Simulation summary

Q: What does DFT-PBEsol give for orthorhombic zinc silicon nitride(100) surface (Pna2<sub>1</sub>, #33) (13.1 Å thick layer)?
A: The calculated lowest direct bandgap is 2.118 eV.

Task: estimate the HSE06@PBE result for tetragonal zirconium orthogermanate (I-4m2, #119).
Answer: calculated lowest direct bandgap 4.742 eV

Task: estimate the DFT-HSE06 result for monoclinic silicon(IV) oxide (P2<sub>1</sub>, #4).
Answer: calculated max. energy gap near E<sub>F</sub> 7.402 eV and calculated ε(lowest unoccupied) − ε(highest occupied) 7.402 eV
Measurements on SiO2 (phase not stated) find a band gap of 9.0 eV (300 K).

Q: What does PBE+D3(BJ) give for a two-dimensional crystal of monoclinic Sb<sub>4</sub>Se<sub>3</sub>Te<sub>3</sub> (Pm, #6) (2-layer-thick film) (remark: doubtful)?
A: The ionization potential is 5.18 eV.